Simulation summary

At the harmonic transition-state theory on r²SCAN+rVV10//rev-vdW-DF2 level, the surface reaction H2O* + Cl* ⟶ HCl* + OH* on the Al/Co-terminated CoAl(110) slab (remark: the same calculation in rev-vdW-DF2 missed its lab check on barriers; the slab's lower magnetic state isn't used) shows a log10(k_f/s⁻¹) at 200 °C, per site at unit coverages of 3.2, a log10(k_f/s⁻¹) at 300 °C, per site at unit coverages of 4.9, a log10(k_f/s⁻¹) at 400 °C, per site at unit coverages of 6.0 and a log10 of the backward rate constant in site⁻¹ s⁻¹ at 300 °C and unit coverages of 11.2.
According to r²SCAN, an H atom (neighbours Ga at 1.63 Å (which has 3 O), Ga at 1.84 Å (3 O); nearest O at 2.65 and 2.76 Å) at an O vacancy holding one H (charge 0; as H on metal; the missing O was bonded to 3 Ga; nearest metals Ga at 1.6 Å, Ga at 1.9 Å, Ga at 2.1 Å, Ga at 3.6 Å and Ga at 3.6 Å) in amorphous Ga-Zn oxide (Ga:Zn = 2:1) (remark: not checked against measurements; a learned potential made the glass; this form is never the stable one in HSE06) has an isotropic hyperfine coupling a_iso(¹H) of 126 MHz, a ¹H HFCC (smallest-magnitude principal component) of 116 MHz, a ¹H hyperfine coupling tensor principal component (intermediate in magnitude) of 118 MHz and a largest-magnitude principal value of the ¹H hyperfine tensor of 143 MHz.
At the HSE06 level, O_C in 4H-SiC (4H polytype, charge +1, spin 1/2, on the hexagonal site of C, about Cs symmetry, nucleus: Si with 4 C at 1.87 to 1.89 Å, 2.89 Å from the atom with the most spin, mean of 2 alike) (remark: the isotropic part lacks core polarization) shows a weakest principal silicon-29 hyperfine coupling of -36.8 MHz, a ²⁹Si principal hyperfine coupling constant (intermediate in magnitude) of -37.8 MHz and a largest-magnitude principal value of the ²⁹Si hyperfine tensor of -43.5 MHz.
According to ωB97M-V with measured sublimation enthalpies, the reaction Mo(CH2CHCH2)4(g) + 12 HCOOH(g) → Mo(s) + 24 CO(g) + 22 H2(g) (remark: this method missed its lab check) has a reaction enthalpy ΔH at T = 298 K of 17.05 eV.
At the harmonic transition-state theory on RPBE//rev-vdW-DF2 level, the reaction Al(CH3CH(CH2)CH3)(N(CH3)2)* → Al(N(CH3)2)* + CH3CH(CH2)CH3* on Al/Sc-terminated Al3Sc(111) (remark: the barrier may be too low, as DFT didn't follow the whole path) shows a log10 of the forward rate constant in s⁻¹ at 200 °C of -2.6, a log10 of the forward rate constant in s⁻¹ at 300 °C of 0.0, a log10 of the forward rate constant in s⁻¹ at 400 °C of 1.9 and a log10 of the backward rate constant in site⁻¹ s⁻¹ at 300 °C and unit coverages of 2.4.
At the ωB97M-V//ωB97X-D3(BJ) level, gaseous TiCpCl2 (name: dichloro(cyclopentadienyl)titanium) shows a Ti 3d AO contribution to the excess-electron MO (optimized anion) of 82 %, a Cl 3p AO contribution to the excess-electron MO (optimized anion) of 8 %, a C 2p AO contribution to the excess-electron MO (optimized anion) of 6 %, a proportion of the additional electron's orbital in the relaxed negative ion not described by the free atoms' occupied shells of 5 % and a r_rms (added-electron orbital, anion at its optimized geometry) of 1.3 angstrom.
According to HISS, V_O defect in amorphous In-Ga-Zn oxide, In/Ga/Zn = 3/2/1 (S2 (174-atom structural model)) (remark: a learned potential made the glass; not checked against measurements; the highest saddle's energy is only estimated; corrected for the glass's own relaxation) has a percolation barrier for migration, referenced to the deepest site, charge +2 of 1.71 eV.
According to ωB97M-V/SMD//B3LYP-D4 with 12 explicit outer waters, the [Sr(NH3)(H2O)8]²⁺ complex in water (tricapped trigonal prismatic, singlet) has a Σq_IAO(outer H2O) of 0.51 e.